Computed values

TASK predicts that SnCaI$_{4}$ (C2/m) has an electron effective mass of 0.50 m_e.
DFT-r2SCAN predicts that AlCu$_{4}$Ni$_{2}$ (R3m) (remark: doubtful: it includes the strain energy of another functional's geometry) has a formation energy of 0.0 eV per atom.
DFT-PBEsol gives Re$_{5}$Ta$_{4}$Ti (P4/mmm) (remark: without LO-TO splitting) an ω$_{max}$(Γ) of 325 1/cm.
PET-OMat-S (machine-learned potential) gives Ni$_{3}$Ir$_{4}$V (I4/mmm) a bulk modulus of 267 GPa.
DFT-PBEsol gives BaB$_{2}$GeO$_{6}$ (R$\bar{3}$) a bulk modulus of 120 GPa.
TASK gives VSeTe (P3m1) a net spin moment of 0.5 μ_B/atom.
DFT-PBEsol gives Mo$_{5}$Nb (Cmmm) a computed VBM–CBM gap of 0.0 eV.
DFT (LDA) predicts that an ultrathin sheet of WS$_{2}$ has a computed minimum direct band gap of 1.998 eV.
RPA@r²SCAN predicts that Ti$_{2}$GeN (R$\bar{3}$m) has a formation energy of -1.1 eV per atom.
DFT-PBEsol predicts that Li$_{2}$SiS$_{2}$Se (Imm2) has a formation energy of -1.0 eV per atom.
DFT-r2SCAN predicts that an ultrathin sheet of SnTiSSe$_{3}$ (remark: doubtful) has a workfunction of 6.0 eV.
DFT-r2SCAN gives CCrMo (P3m1) a mean density of states in a window of roughly ±0.2 eV centred on E$_{F}$ of 0.659 states/eV per atom.
DFT-r2SCAN gives TaPt6Pb (Amm2) (+1% biaxial strain in the (100) plane, other dimensions held) a computed VBM–CBM gap of 0.0 eV.
DFT-HSE06 predicts that Zn$_{2}$PbCs$_{2}$S$_{4}$ (C2/m) has an electron effective mass of 0.49 m_e.
DFT (LDA) predicts that LiBi (P4/mmm) has a volume per atom of 22 Å^3/atom.
HSE06+D3(BJ) predicts that C$_{10}$H$_{24}$Cu$_{2}$N$_{4}$O$_{8}$ (P$\bar{1}$) (remark: not the ground state; doubtful) has an electron effective mass of 5.44 m_e.
BLYP gives Al$_{2}$NiIr$_{2}$MnZr$_{2}$ (P$\bar{4}$m2) (remark: doubtful: it includes the strain energy of another functional's geometry) a formation energy of -0.7 eV per atom.
PBEsol+D3(BJ) predicts that C$_{14}$H$_{8}$S$_{2}$ (P2$_{1}$/c) has a hole effective mass m$_{h}$* harmonically averaged over directions of 2.708 m_e.
PET-MAD-S 1.6 (machine-learned potential) gives Mg2Hg2ZnSe5 (Imm2) a volume per atom of 27 Å^3/atom.
DFT-r2SCAN gives AlCoMnTa (F$\bar{4}$3m) a volume per atom of 13 Å^3/atom.
PBEsol+SOC predicts that Mn2GeSn (P4/mmm) (on the lattice of Mn2GeAl) has a mean density of states in a window of roughly ±0.2 eV centred on E$_{F}$ of 0.885 states/eV per atom, a largest local spin magnetic moment μ$_{spin}$ of 0.745 μ_B and a maximum absolute m$_{orb}$ over all atomic sites of 0.018 μ_B.
DFT-r2SCAN predicts that CdAgSbS$_{4}$ (C2) (C2 ordering) has a crystal density of 4.346 g/cm3, a mean NN distance of 2.405 Å, an a-axis length of 9.603 Å, a cell length b of 8.661 Å, a c-axis length of 13.53 Å and an interaxial angle β in the conventional cell of 106.7 °.
DFT-r2SCAN gives In$_{2}$Se (C2/m) (remark: doubtful: it includes the strain energy of another functional's geometry) a formation energy of -0.4 eV per atom.
r²SCAN+D3(BJ) predicts that Al$_{2}$Se$_{3}$S$_{2}$ (Cm) (+2% [010] uniaxial strain) has a computed VBM–CBM gap of 2.1 eV.
optPBE-vdW gives Co2Pt5Ni5 (C2/m) a mean density of states in a window of roughly ±0.4 eV centred on E$_{F}$ of 1.336 states/eV per atom, a spin polarisation near the Fermi level of -40.50 % and a largest local spin magnetic moment μ$_{spin}$ of 1.859 μ_B.
revTPSS predicts that RuK$_{2}$O$_{2}$F$_{4}$ (C2/m) has a computed minimum direct band gap of 1.444 eV.
PET-OMat-S (machine-learned potential) gives PtCo$_{2}$SiGe (Amm2) a formation energy of -0.2 eV per atom.
DFT-PBEsol gives Ni$_{4}$CoFe$_{3}$ (P4/mmm) a net spin moment of 1.5 μ_B/atom.
OFR2 gives NiTa$_{5}$ (P6$_{3}$/mmc) a computed VBM–CBM gap of 0.0 eV.
MACE-MPA-0 (machine-learned potential) predicts that CoYSm (Immm) ((100) biaxial strain, ε = +0.5%) has a volume per atom of 25 Å^3/atom.
DFT (LDA) predicts that TaVW$_{2}$S$_{8}$ (Imm2) has a mean density of states in a window of roughly ±0.4 eV centred on E$_{F}$ of 0.396 states/eV per atom and a largest local spin magnetic moment μ$_{spin}$ of 0.003 μ_B.
DFT-PBEsol predicts that Pb$_{3}$Pd$_{2}$RuMg$_{3}$ (P$\bar{6}$2m) has a lowest zone-center optical phonon frequency (negative if imaginary) of 65.87 1/cm.